Computed values

4H-SiC (P6_3mc, hexagonal), (Be_{Si}–Ga_{Si}) defect complex, 4H polytype, charge 0, spin 1/2, on the hexagonal site of Si and the hexagonal site of Si, about C1 symmetry, nucleus: Si with 4 C at 1.86 to 1.90 Å, 1.86 Å from the atom with the most spin; hybrid DFT (HSE06) (remark: not fully relaxed; probably depends on the cell's size; the isotropic part lacks core polarization); A_iso(²⁹Si) 13.2 MHz; b(²⁹Si) (A∥ = a + 2b) 0.24 MHz